Computed values

| crystal | space group | case | method | remark | result |
|---|---|---|---|---|---|
| niobium vanadium germanide NbV2Ge6 | C222 | - | LDA | - | density of states within about 0.2 eV of the Fermi level 0.556 states/eV per atom |
| intermetallic Mn2FeCo | Amm2 | -1% equibiaxial strain in (001) | BEEF-vdW | - | density of states within about 0.2 eV of the Fermi level 1.310 states/eV per atom |
| intermetallic CdPt5Pd2 | I4/mmm | under +3.6% shear between [001] and [100] | HISS | - | density of states within about 0.2 eV of the Fermi level 0.563 states/eV per atom; shear stress 2.405 GPa |
| intermetallic CuCo4NiGa2 | R-3m | - | GGA-PBEsol | - | density of states within about 0.2 eV of the Fermi level 1.018 states/eV per atom; spin polarisation near the Fermi level -62.60 %; largest spin moment on one atom 0.873 μB |
| AgSe | I4/m | - | LDA | - | density of states within about 0.2 eV of the Fermi level 0.341 states/eV per atom |
| SrSiS3 | Pm-3m | - | r²SCAN | - | density of states within about 0.2 eV of the Fermi level 0.376 states/eV per atom; shear modulus (Hill average) 42.12 GPa; Young's modulus (Hill average) 106.4 GPa; elastic constant C11 120.0 GPa; elastic constant C12 52.49 GPa; elastic constant C44 48.87 GPa |
| intermetallic Ta2Ni7 | C2/m | - | r²SCAN | - | density of states within about 0.2 eV of the Fermi level 0.665 states/eV per atom |
| intermetallic Ni2PtAl3 | P3m1 | +1% biaxial (10-10) strain at constant perpendicular cell length | LDA | - | density of states within about 0.2 eV of the Fermi level 0.514 states/eV per atom |
| ScAg5As | P4/mmm | +2% biaxial strain in the (001) plane | SCAN+rVV10 | - | density of states within about 0.2 eV of the Fermi level 0.460 states/eV per atom |
| Si4CSn3 | Pmm2 | - | SCAN | - | density of states within about 0.2 eV of the Fermi level 0.118 states/eV per atom |
| titanium chromium tin oxide Ti5CrSn2O | Cm | - | LAK | - | density of states within about 0.2 eV of the Fermi level 0.734 states/eV per atom |
| intermetallic CoSn2 | I4/mcm | -2.25% [001] uniaxial strain | rVV10 | - | density of states within about 0.2 eV of the Fermi level 0.472 states/eV per atom |
| Mg3RuPd2InGe2 | Amm2 | - | HSE | - | density of states within about 0.2 eV of the Fermi level 0.360 states/eV per atom |
| Hf3NbCN3 | Amm2 | - | LAK | - | density of states within about 0.2 eV of the Fermi level 0.291 states/eV per atom |
| calcium lanthanum iridium arsenide CaLaIr4As4 | P4/mmm | +4.5% equibiaxial strain in (001) | EV93 | doubtful | density of states within about 0.2 eV of the Fermi level 0.798 states/eV per atom |
| calcium tantalum oxide Ca2TaO4 | I4/mmm | - | HSE | - | density of states within about 0.2 eV of the Fermi level 0.323 states/eV per atom |